## Ga2TeSe (Fmmm)
DFT-PBE results
average volume per atom: 26.6 Å3/atom

## InTe (P63/mmc), -3.6% biaxial strain in the (0001) plane
PBE+D3(BJ) results
lowest zone-center optical phonon frequency (negative if imaginary): 17.80 cm⁻¹

## Pd3Ni3GeSi2 (P-6), -1% biaxial strain in the (0001) plane
WC results
DOS within ~0.2 eV of E_F: 0.263 states/eV per atom
strain-induced change in total energy: 1.455 meV atom⁻¹
mean in-plane stress σ_∥ (positive = tensile): -1.639 GPa

## monoclinic SnPbSSe (Pm, #6), -3% (001) biaxial strain, out-of-plane dimension fixed
GLLB-SC results
orientationally averaged effective hole mass (harmonic average): 0.483 m_e

## monoclinic Nb3Ta3As2P4 (Cm, #8), -3% (001) biaxial strain, out-of-plane dimension fixed
DFT-PBE results
DOS within ~0.4 eV of E_F: 0.212 states/eV per atom
strain-induced change in total energy: 42.12 meV atom⁻¹
mean in-plane stress σ_∥ (positive = tensile): -14.35 GPa

## monoclinic Sn2InCuAg4 (Pm, #6), under biaxial strain of -2% in the (010) plane
DFT-r2SCAN results
DOS within ~0.2 eV of E_F: 0.290 states/eV per atom
mean in-plane stress σ_∥ (positive = tensile): -1.719 GPa

## Ga2Al2N3Sb (P3m1)
DFT-PBE results
DOS within ~0.2 eV of E_F: 0.161 states/eV per atom

## tetragonal SiGa (I-4m2, #119)
r2SCAN+rVV10 results
average volume per atom: 16.7 Å3/atom

## orthorhombic ordered W0.75Mo0.25S2 (Imm2, #44), +2.25% (010) biaxial strain, out-of-plane dimension fixed
PBE+D3(BJ) results
avg. NN distance r_NN: 2.420 Å
distance from sulfur to the closest atom in its first coordination shell: 2.413 Å
largest S–ligand distance in the first coordination shell: 2.425 Å

## trigonal Ti2SSe2Te (P3m1, #156)
r2SCAN+D3(BJ) results
density: 5.009 g cm⁻³
avg. NN distance r_NN: 2.555 Å
length of lattice vector a: 3.500 Å
c-axis lattice parameter: 25.82 Å
mean distance d_avg of the 6 nearest atoms from the Ti site: 2.590 Å

## rhombohedral HfWCN (R3m, #160)
MACE-MPA-0 (machine-learned potential) results
K_0: 280 GPa

## Ba3ZrTi2O9 (Amm2)
DFT-PBEsol results
remark: doubtful
orientationally averaged effective hole mass (harmonic average): 1.351 m_e

## Sn2GeSiO8 (Pmmm), +0.8% uniaxial strain along [100]
HSE06@PBE results
computed VBM–CBM gap: 2.65 eV

## hexagonal TiZrHfN3 (P-6m2, #187), under biaxial strain of -1% in the (0001) plane
DFT-PBE results
average volume per atom: 11.0 Å3/atom

## SrHfO3 (Imma)
DFT-PBE results
average volume per atom: 14.0 Å3/atom

## rhombohedral Sn3PO4F3 (R3, #146), under biaxial strain of +1% in the (0001) plane
DFT-PBEsol results
remark: doubtful
orientationally averaged effective hole mass (harmonic average): 4.830 m_e

## ordered W0.5Mo0.5S2, two-dimensional crystal, biaxial strain ε_∥ = +1%
GFN1-xTB (tight binding) results
lowest zone-center optical phonon frequency (negative if imaginary): 113.5 cm⁻¹

## CsKCrF6 (F-43m)
CHGNet 0.3.0 (machine-learned potential) results
lowest zone-center optical phonon frequency (negative if imaginary): -25.13 cm⁻¹

## CdZnHg2Te4 (P-42m), +3% uniaxial strain along [001]
CHGNet 0.3.0 (machine-learned potential) results
strain-induced change in total energy: 0.482 meV atom⁻¹
σ_uniaxial (tensile > 0): 0.148 GPa

## cubic VSrO3, ferromagnetic (110) sheets with alternating magnetization
DFT-PBEsol results
remark: doubtful
largest atomic spin magnetic moment: 0.001 μ_B

## NiO8Cl2, two-dimensional crystal, biaxial strain ε_∥ = -0.5%
DFT-PBEsol results
largest atomic spin magnetic moment: 1.603 μ_B
strain-induced change in total energy: 0.393 meV atom⁻¹
mean in-plane stress (σ_xx + σ_yy)/2 (negative in compression): -0.272 N/m

## cubic yttrium monosilicide (Pm-3m, #221)
LDA (VWN) results
remark: doubtful: it includes the strain energy of another functional's geometry
energy difference ΔE with respect to the Cmcm phase: 446.9 meV atom⁻¹

## tetragonal ZrHfMg2O6 (P4/mmm, #123)
DFT-PBE results
remark: doubtful: the cell isn't fully relaxed
average volume per atom: 13.6 Å3/atom

## ZrMoSe4, sheet
DFT-HSE06 results
remark: doubtful: this k-mesh is coarse for a metal
work function Φ: 5.19 eV